First-principles data

tetragonal NbTi2Ru3 (#123), at the lattice parameters of ZrTi2Ru3
functional: PBEsol
computed band gap: 0.0 eV

monoclinic Sc2AsSe (#12)
functional: HSE06
computed band gap: 0.0 eV

tetragonal ordered Al0.8Ga0.2 (#87), at the lattice parameters of Al4Si
functional: LDA
computed band gap: 0.0 eV

monoclinic ordered CaMgSe0.25S0.25Te1.5 (#6)
functional: DD-RSH-CAM
computed band gap: 3.3 eV

gray tin (Sn), +2.4% biaxial (001) strain at constant perpendicular cell length
functional: LDA
computed band gap: 0.0 eV
experiment: unstrained Sn (α, Fd-3m): band gap 0.0 eV (0 K)

hexagonal Zr3Ti3CuSe2 (#189)
functional: vdW-DF2
computed band gap: 0.0 eV

Y3Ru2In (P4/mmm), +2% biaxial strain in the (110) plane, other dimensions held
functional: HSE06
computed band gap: 0.0 eV

MgCd3Se4 (P-43m)
functional: HLE17
computed band gap: 2.0 eV